formula & case & theory & remark & thermochemical threshold energy at 0 K [eV] \\
\hline
gas-phase ion-pair dissociation e⁻ + POBr₃ → POBr₂⁺ + Br⁻ + e⁻ & - & B2GP-PLYP-D3(BJ)//ωB97X-D3(BJ) & not checked against measurements & 8.14 \\
the gas-phase dissociative electron attachment e⁻ + SiCpF3 → SiF3⁻ + Cp & - & ωB97M-V//ωB97X-D3(BJ) & not checked against measurements & 0.99 \\
the gas-phase dissociative ionization e⁻ + CF3CH2CH3 → CH3CHCF3 + H⁺ + 2 e⁻ & parent molecule: 1,1,1-trifluoropropane & ωB97M-V//ωB97X-D3(BJ) & - & 17.73 \\
electron-induced heterolytic cleavage of gas-phase GeI into the Ge cation and the I anion & - & ωB97M-V//ωB97X-D3(BJ) & not checked against measurements & 7.51 \\
gas-phase dissociative ionization e⁻ + SiCl2(OtBu) → SiCl(OtBu)⁺ + Cl + 2 e⁻ & - & PBE0-D3(BJ)//ωB97X-D3(BJ) & not checked against measurements & 11.45 \\
gas-phase EI fragmentation pathway WO₂ + e⁻ → WO + O⁺ + 2e⁻ & - & ωB97M-V//ωB97X-D3(BJ) & not checked against measurements; spin-contaminated; a ground state's spin is unsure & 20.35 \\
gas-phase ion-pair formation e⁻ + SiCl3(OPh) → SiCl3⁻ + OPh⁺ + e⁻ & - & B2GP-PLYP-D3(BJ)//ωB97X-D3(BJ) & not checked against measurements & 9.92 \\
ReS₂ + S⁻ channel of DEA to gaseous ReS₃ & - & CCSD(T)//ωB97X-D3(BJ) & not checked against measurements; some of this molecule's thresholds have a large triples correction & 2.90 \\
InCl₂ + Cl⁻ channel of DEA to gaseous InCl₃ & - & B2GP-PLYP-D3(BJ)//ωB97X-D3(BJ) & not checked against measurements & 0.08 \\
the gas-phase dissociative ionization e⁻ + FeCpCl(CO) → FeCl(CO) + Cp⁺ + 2 e⁻ & - & ωB97M-V//ωB97X-D3(BJ) & not checked against measurements; a ground state's spin is unsure & 10.90 \\
the gas-phase dissociative ionization e⁻ + InMe2(NHMe) → InMe(NHMe)⁺ + CH3 + 2 e⁻ & - & PBE0-D3(BJ)//ωB97X-D3(BJ) & not checked against measurements & 8.76 \\
gas-phase ion-pair dissociation e⁻ + AlHI → AlH⁺ + I⁻ + e⁻ & - & PBE0-D3(BJ)//ωB97X-D3(BJ) & not checked against measurements & 7.55 \\